Calculated properties

| compound | space group | functional | remark | formation energy [eV per atom] | observed |
|---|---|---|---|---|---|
| C14 CaMg2 | - | PBE | - | -0.12 | formation enthalpy = -39.4 kJ/mol (Laves phase, 298 K, acid solution calorimetry) |
| VW2Ge3Si3 | Cm | PBE | doubtful: it includes the strain energy of another functional's geometry | -0.15 | - |